Simulation summary

Substitutional Sn on the Bi site (Sn_Bi) in intermetallic Pd9Al2Bi in P4/mmm (1 out of 4) was studied in r²SCAN, where its density of states within about 0.4 eV of the Fermi level equals 0.499 states/eV per atom. Within PBEsol, a neutral Ag antisite on the Pd site (Ag_Pd) (site 1 of 4) in intermetallic FePd9Ag2 in P4/mmm (24-atom simulation cell) is found to have a density of states within about 0.4 eV of the Fermi level of 0.942 states/eV per atom, a spin polarisation near the Fermi level of -20.32 %, a net spin moment of the cell of 9.137 μB and a largest spin moment on one atom of 3.314 μB. Within PBEsol, substitutional Pb on the Ga site (Pb_Ga) in intermetallic Hf5Ga in Cmmm (1 out of 6) is found to have a density of states within about 0.4 eV of the Fermi level of 1.010 states/eV per atom. VNi2Te3 in P21/m was studied in HSE03, where its density of states within about 0.4 eV of the Fermi level equals 0.422 states/eV per atom. A neutral vacant Pd site (Va_Pd) (site 5 of 5) in intermetallic WPd12In3 in P4/mmm (32-atom simulation cell) was studied in r²SCAN, where its density of states within about 0.4 eV of the Fermi level equals 0.448 states/eV per atom. Within r2SCAN+SOC, a neutral vacant Sn site (Va_Sn) (next to 12 Cu and 4 Sn) in intermetallic ScCu8Sn3 in P3m1 (36-atom simulation cell) is found to have a density of states within about 0.4 eV of the Fermi level of 0.338 states/eV per atom. Within TPSS, potassium hafnium telluride (KHfTe2) in R3m is found to have a density of states within about 0.4 eV of the Fermi level of 0.473 states/eV per atom. Within PBEsol, intermetallic RuNi6Cu in P4/mmm is found to have a density of states within about 0.4 eV of the Fermi level of 1.570 states/eV per atom, a spin polarisation near the Fermi level of -6.47 % and a largest spin moment on one atom of 0.219 μB. TaNbMo4P6 in P-6m2 was studied in MGGAC, where its density of states within about 0.4 eV of the Fermi level equals 0.434 states/eV per atom. Within PBEsol, N substituting for O (6-fold site) in Na2MgIrO4 in P2/m (1 in 16) (remark: doubtful: the cells may be in different spin or electronic states, so their differences needn't come from the stated change) is found to have a density of states within about 0.4 eV of the Fermi level of 0.379 states/eV per atom, a spin polarisation near the Fermi level of -37.16 %, a net spin moment of the cell of 0.947 μB and a largest spin moment on one atom of 0.483 μB. Ti6IrPd in Pm-3 was studied in rev-vdW-DF2, where its density of states within about 0.4 eV of the Fermi level equals 1.371 states/eV per atom. Within r²SCAN, a neutral Ta antisite on the Mo site (Ta_Mo) in TaMoS3Se in P-3m1 (36-atom simulation cell) is found to have a density of states within about 0.4 eV of the Fermi level of 0.403 states/eV per atom.